| Compound | Symmetry | measured | Method | Superconducting temperature by isotropic Eliashberg theory [K] |
|---|---|---|---|---|
| RuZn3 | Pm-3m | - | isotropic Eliashberg theory in PBEsol | 0.2 |
| CaC6 | P6/mmm | CaC6 (R-3m): superconducting temperature 11.5 K | isotropic Eliashberg theory in PBEsol | 14.7 |
| beta-brass (CuZn) | Pm-3m | - | isotropic Eliashberg theory in PBEsol | 0.0 |
| TaAs2S2 | P3m1 | - | isotropic Eliashberg theory in PBEsol | 4.0 |
| NaSn2Bi2 | R-3m | - | isotropic Eliashberg theory in PBEsol | 2.2 |
| Ti2MoGa | Fm-3m | - | isotropic Eliashberg theory in PBEsol | 0.0 |
| SrLaAu4 | Imm2 | - | isotropic Eliashberg theory in PBEsol | 0.4 |
| DyIr3B2 | P6/mmm | - | isotropic Eliashberg theory in r²SCAN | 6.0 |
| Hf4MoPd | P4/mmm | - | isotropic Eliashberg theory in PBEsol | 7.1 |
| CuAuBe2 | Fm-3m | - | isotropic Eliashberg theory in PBEsol | 0.9 |
| LaPdIn | P-62m | - | isotropic Eliashberg theory in r²SCAN | 7.7 |
| Li2Mg3As3 | I-4m2 | - | isotropic Eliashberg theory in PBEsol | 0.6 |